At the r2SCAN meta-GGA level, VW3N5 in Cm shows a volume per atom of 10.4 A^3/atom. According to DFT (PBEsol), Cr1 Ga2 Ir2 Ni1 Ti2 in P-4m2, #115 has a formation energy from the elements of -0.61 eV per atom. At the r2SCAN meta-GGA level, Ag1 Ba2 Pd2 in C2/c, #15 shows a mean density of states in a window of roughly ±0.2 eV centred on E_F of 0.409 states/eV per atom, an isotropic shear modulus μ (Hill approximation) of 16.76 GPa, a Hill-averaged Young's modulus of 44.95 GPa, a VRH Poisson's ratio of 0.341, a speed of sound (longitudinal, polycrystalline) of 3.072 km s⁻¹ and a transverse elastic wave velocity in the polycrystal of 1.508 km s⁻¹. At the MACE-MPA-0+D3(BJ) (machine-learned potential) level, Hf4 S2 Se10 Ti1 Zr1 in P1, #1 ((001)-plane biaxial strain: +1%) shows a volume per atom of 23.4 A^3/atom. According to MACE-MPA-0 (machine-learned potential), Ga1 O4 Ru1 in P2_1/c, #14 (remark: without LO-TO splitting) has a maximum zone-center phonon frequency (no LO-TO splitting) of 647 cm-1. At the r2SCANh level, Hg1 Mg7 S6 Se2 in P3m1, #156 shows a volume per atom of 23.8 A^3/atom. According to PET-MAD-S 1.6 (machine-learned potential), N2 S1 Te2 Y4 in C2/m, #12 (-0.8% uniaxial strain parallel to [001]) has a volume per atom of 24.1 A^3/atom. According to rVV10, Cr1 N1 Ti1 in P4/nmm, #129 has a calculated E_gap of 0.00 eV. At the HSE06@PBE level, Y2O3 in Pbcn shows a calculated E_gap of 6.17 eV. Experiment gives Y2O3 (cubic, Ia-3) a band gap of 5.6 eV. At the r2SCAN meta-GGA level, Ti8C2N3 in C2/m (at 12 GPa) shows an a-axis lattice constant of 10.31 Å, a cell parameter along the b axis of 5.943 Å, a lattice parameter c of 5.074 Å, a D_calc of 5.100 g/cm^3, an average nearest-neighbor distance ⟨d_NN⟩ of 2.061 Å and a shortest bond length from C to its first coordination sphere of 2.071 Å. According to EAM (force field), FePdNi in I4mm has an isotropic shear modulus μ (Hill approximation) of 40.52 GPa, a Hill-averaged Young's modulus of 111.4 GPa, an energy difference ΔE with respect to the C2/m phase of 4.81 meV atom⁻¹, a VRH Poisson's ratio of 0.375, a speed of sound (longitudinal, polycrystalline) of 4.567 km s⁻¹ and a transverse elastic wave velocity in the polycrystal of 2.042 km s⁻¹. At the PBEsol+D3(BJ) level, Ga2 S4 Zn1 in P-3m1, #164 (pressurized to 4 GPa) shows a calculated lowest direct bandgap of 0.806 eV. According to PET-OMAD-S (machine-learned potential), Ba3Sr3Zn2CdGe3 in Imm2 has a volume per atom of 30.1 A^3/atom. According to r2SCAN+rVV10, GeSc4Se7 in P-3m1 (+1.5% uniaxial strain along [11-20]) has a strain energy of 1.471 meV atom⁻¹ and a σ_uniaxial (tensile > 0) of 1.356 GPa. At the r2SCAN meta-GGA level, C1 O2 in Fm-3m, #225 (pressurized to 6 GPa) shows a mean density of states in a window of roughly ±0.4 eV centred on E_F of 0.582 states/eV per atom. According to DFT (PBEsol), ordered Mg0.25Zn0.75Pt in I4/mmm, #139 has a reflectance at 589 nm of 56.62 %, a RI at 589 nm of 2.356, an extinction coefficient at 589 nm of 3.235, a RI at 193 nm of 1.562 and an extinction coefficient at 193 nm of 1.859.